VRuRhZn (space group F-43m), (110) surface, 8.4 Å film
functional: DFT-PBEsol
WF: 4.81 eV

Ag5Al7 (space group P2/m), Sn substituting for Al (next to 7 Ag and 5 Al), 1 in 14
functional: DFT-HSE06
N(E) within ~0.4 eV of EF: 0.283 states/eV per atom

Y2FeC2 (space group C2/m), (001) surface, 22.5 Å film
functional: DFT-r2SCAN
net spin moment: 0.23 μB/atom

Pt4Ti2HfSb4 (space group I-42m, no. 121), Nb_Ti, 1 in every 8 substituted
functional: r²SCAN+D3(BJ)-ATM
remark: doubtful: the moment doesn't fit the electron count, so bands are partly filled on this k-mesh
net μ_spin per cell: 0.750 μ_B
largest atomic spin magnetic moment: 0.433 μ_B

SnZnCu2Se3Te (space group Cm, no. 8), As_Te, 1 in every 4 substituted
functional: DFT-HSE06
N(E) within ~0.4 eV of EF: 0.185 states/eV per atom

Hf2ZrIrN (space group Cmcm), Ru substituting for Ir, 1 in 6
functional: DFT-r2SCAN
ΔE_sub: 0.96 eV

Al3PAs2 (100) (space group I-4m2, no. 119), 4.0 Å thick film
functional: DFT-r2SCAN
electron affinity χ: 3.68 eV

Sn2La5Ge (010) (space group Pbam, no. 55), 12.7 Å thick film
functional: mBEEF
N(E) within ~0.2 eV of EF: 0.857 states/eV per atom

CsIBr2 (10-10) (space group R-3m, no. 166), 14.8 Å thick film
functional: DFT-PBEsol
specific surface energy: 0.10 J m⁻²

SnMgSi2O6, V_O[0] (next to 1 Mg and 2 Si) in a sheet, 30-atom simulation cell, with respect to the elemental phases
functional: SCAN+rVV10
remark: doubtful: it includes the strain energy of another functional's geometry
formation enthalpy: 6.60 eV

Ti2Sn (space group P63/mmc), Ca substituting for Sn, 1 in 12
functional: SOGGA11
remark: doubtful: the average over energy may be far from the value at the Fermi level itself, and can even change the other way
N(E) within ~0.4 eV of EF: 1.035 states/eV per atom

GeI2 (space group P-3m1, no. 164), free-standing 2D crystal, 1 monolayer
functional: r²SCAN+rVV10
electron affinity χ: 3.61 eV

Y6Si2PTe3 (space group C2/m, no. 12), V_Te[0] (site 2 of 2), 36-atom simulation cell, with respect to the elemental phases
functional: SG4
remark: doubtful: it includes the strain energy of another functional's geometry
formation enthalpy: 3.87 eV

Al3ZnBa (space group I4mm, no. 107), Ge_Al (5-fold site), 1 in every 15 substituted
functional: DFT-r2SCAN
lattice constant a: 4.443 Å
c-axis length: 11.43 Å
mean dopant–neighbour distance over the 5 closest atoms: 2.716 Å
ΔV/V (per-atom volumes): -0.652 %

AlInS3 (space group C2/m, no. 12), free-standing 2D crystal, 1 monolayer
functional: MACE-MPA-0+D3(BJ) (machine-learned potential)
energy of cleavage: 0.31 J m⁻²

BaIn2Te4 (space group P4/nbm), neutral Te vacancy, 28-atom cell, from the pure elements
functional: DFT (LDA)
remark: doubtful: it includes the strain energy of another functional's geometry
formation enthalpy: 1.85 eV